Simulation summary

an O vacancy occupied by a single H atom in amorphous Ga-Sn-Zn-O (Ga:Sn:Zn = 1:2:4) was studied in HSE06 (relaxed in HSE06) (remark: a learned potential made the glass; not checked against measurements), where its standard deviation over sites of the reaction energy per H of filling the vacancy from H2 gas (charge 0 when empty and +1 when filled, Fermi level at the conduction band minimum) equals 0.32 eV and its standard deviation over sites of the reaction energy per H of filling the vacancy from H2 gas (charge +2 when empty and +1 when filled, Fermi level at the conduction band minimum) equals 0.36 eV.
Within HISS, H_O in a-InNbO (In:Nb = 5:1) (remark: a learned potential made the glass; not checked against measurements) is found to have a standard deviation over sites of the reaction energy per H of filling the vacancy from H2 gas (charge 0 when empty and +1 when filled, Fermi level at the conduction band minimum) of 0.38 eV and a standard deviation over sites of the reaction energy per H of filling the vacancy from H2 gas (charge +2 when empty and +1 when filled, Fermi level at the conduction band minimum) of 0.28 eV.